CdZnSe2 in R3m, interstitial Cd, in the growth that favours it most / r²SCAN+rVV10 with HSE06 band edges (remark: further charges may be stable) / E_f(q = +2, E_F = E_VBM): -1.00 eV / E_f(q = +1, E_F = E_VBM): 0.66 eV / E_f(q = 0, E_F = E_VBM): 2.37 eV